Computed values

compound & space group & system & theory & remark & result & measured \\
\hline
NiTaF6 & C2/m & - & rev-vdW-DF2 & - & volume 14 Å³/atom & - \\
Ag₂MoPt₄Ti & P4̄m2 & - & HSE06 & - & theoretical band gap 0.0 eV & - \\
BBaGaO₄ & Pnma & - & revTPSS & doubtful & hole mass (harmonic mean over directions) 2.479 m_e & - \\
Sc6Se5 & C2/m & - & PET-MAD-S 1.6 (machine-learned potential) & - & lowest optical phonon at the zone centre (negative if imaginary) 81.11 cm⁻¹ & - \\
CHf₂Tl & P6₃/mmc & - & v2-sregTM & - & density of states within about 0.2 eV of the Fermi level 0.243 states/eV per atom & - \\
A15 trivanadium silicide & - & under uniaxial strain of +1% in the [110] direction & r²SCAN & - & density 5.838 g/cm³; mean distance to the nearest neighbour 2.396 Å; shortest distance from Si to its first shell of neighbours 2.612 Å; longest distance from Si to its first shell of neighbours 2.625 Å; mean transverse strain -0.369 % & unstrained V3Si (Pm-3n): density = 5.74 g/cm³ (specific gravity) \\
BMg₂Pd₆ & Fm3̄m & - & rVV10 & - & density of states within about 0.2 eV of the Fermi level 0.353 states/eV per atom & - \\
InPd₂Sr & P6₃/mmc & - & SevenNet-l3i5 (machine-learned potential) & - & volume 24 Å³/atom & - \\